According to GGA-PBE, monoclinic Al2As2In2PSb (space group Pm, No. 6) (ε_biax = -1% in the (100) plane) has a unit cell dimension a of 6.072 angstrom, a lattice constant b of 4.208 angstrom, a lattice parameter c of 8.425 angstrom, a density of 4.522 g cm⁻³, a mean distance to the closest neighbouring atom of 2.516 angstrom and a d_min(P–first shell) of 2.407 angstrom.
According to r²SCAN, Na2O4S-V (ε_biax = -1.5% in the (001) plane) has a unit cell dimension a of 5.749 angstrom, a lattice constant b of 9.545 angstrom, a lattice parameter c of 12.29 angstrom, a density of 2.797 g cm⁻³, a mean distance to the closest neighbouring atom of 1.720 angstrom and a d_min(Na–first shell) of 2.323 angstrom. As measured, Na2O4S (oF56, Fddd) has a = 5.86 Å (on the paper's own axes). As measured, unstrained Na2O4S (Fddd) has a density of 2.69 g/cm³ (288 to 298 K).